We ran PBE on the neutral H interstitial (H_i) in TiSi3O8 (C2/m) (36-atom host supercell) and found that its total spin moment ms of the cell is 1 μ_B and its maximum site-projected spin moment is 0.346 μ_B. When a neutral Mg vacancy (site 1 of 3) in Mg7ZnO8 (Cmmm) (32-atom cell) is calculated with LDA (remark: doubtful: the moment doesn't fit the electron count, so bands are partly filled on this k-mesh), the total spin moment ms of the cell is 1.532 μ_B and the maximum site-projected spin moment is 0.149 μ_B. We ran PBEsol on a Pb atom occupying a Sb lattice site (PbSb) in half-Heusler TiCoSb (F-43m) (1 of 8 replaced) (remark: doubtful) and found that its total spin moment ms of the cell is 0.349 μ_B and its maximum site-projected spin moment is 0.056 μ_B. When a Sb atom occupying a Sn lattice site (SbSn) in Mn2ZrSnO6 (R3) (1 of 4 replaced) is calculated with PBEsol, the total spin moment ms of the cell is 0.939 μ_B and the maximum site-projected spin moment is 4.325 μ_B. When a vanadium atom occupying a W lattice site in spinel Na2WO4 (1 of 4 replaced) is calculated with vdW-DF, the total spin moment ms of the cell is 1 μ_B and the maximum site-projected spin moment is 0.264 μ_B. We ran r²SCAN on a P atom occupying an O lattice site (PO) in TiO2-II (1 of 16 replaced) and found that its total spin moment ms of the cell is 1 μ_B and its maximum site-projected spin moment is 0.265 μ_B. We ran LDA on a neutral Mg monovacancy (VMg) in wurtzite MgS (36-atom host supercell) and found that its total spin moment ms of the cell is 2.003 μ_B and its maximum site-projected spin moment is 0.227 μ_B. When V substituting for Ti in SrTiO3 (Cm) (under +0.75% of biaxial strain in the (11-20) plane, 16.7% V) is calculated with SCAN, the total spin moment ms of the cell is 1 μ_B and the maximum site-projected spin moment is 0.911 μ_B. When a N atom occupying an O lattice site (NO) (next to 1 Mg and 4 Zn) in Mg2ZnO3 (P-3m1) (4.17% N doping) is calculated with r²SCAN, the total spin moment ms of the cell is 1 μ_B and the maximum site-projected spin moment is 0.506 μ_B. We ran HSE06 on a N atom occupying a C lattice site (NC) (site 3 of 5) in PbSi4C5 (R3m) (1 of 15 replaced) (remark: doubtful) and found that its total spin moment ms of the cell is 1 μ_B. When a N atom occupying a S lattice site (NS) (next to 3 Zr) in HfZrS2Se2 (P3m1) (1 of 8 replaced) is calculated with HSE06 (remark: doubtful), the total spin moment ms of the cell is 0.000 μ_B and the maximum site-projected spin moment is 0.000 μ_B. When a neutral Cl monovacancy (VCl) in vacancy-ordered double perovskite Cs2SnCl6 (Fm-3m) (36-atom host supercell) is calculated with AM05 (remark: doubtful), the total spin moment ms of the cell is 1 μ_B. When a N atom occupying a C lattice site (NC) (next to 4 Si) in HfSiC2 (P3m1) (6.25% N doping) is calculated with PBEsol (remark: doubtful), the total spin moment ms of the cell is 0.000 μ_B and the maximum site-projected spin moment is 0.000 μ_B. When F substituting for O (4-fold site) in Ba2LaNbO6 (C2/m) (16.7% F) is calculated with LDA (remark: doubtful: the moment doesn't fit the electron count, so bands are partly filled on this k-mesh), the total spin moment ms of the cell is 0.745 μ_B and the maximum site-projected spin moment is 0.489 μ_B. When Te substituting for Br (2-fold site) in Mo2SBr2 (Cmcm) (1 in 12) is calculated with r2SCAN+D3(BJ), the total spin moment ms of the cell is 1 μ_B and the maximum site-projected spin moment is 0.365 μ_B. When a S atom occupying a N lattice site (SN) (next to 3 Al and 1 Sc) in ordered Sc0.5Al0.5N (P3m1) (1 of 18 replaced) is calculated with PBE (remark: doubtful), the total spin moment ms of the cell is 0.007 μ_B and the maximum site-projected spin moment is 0.001 μ_B.